DFT (PBEsol) predicts that ordered Cd₀.₂Zn₀.₈S₀.₈Se₀.₂ (Imm2) (with the lattice vectors of MgZn₄S₄Se) has a theoretical band gap of 1.55 eV.
rMS-RPBEl gives Na2HgTe (Fm-3m) a hole mass (harmonic mean over directions) of 0.315 m_e.